Calculations on a twin boundary on the (30-31) plane of WC-type MoP with r²SCAN + Landauer transport (remark: this method missed its lab check on pure metals' clean boundaries) yield a specific resistance of 3.02 fΩ m², a mean electron reflection probability of 65.0 % and a Landauer conductance per area of 0.2157 ×10¹⁵ S/m².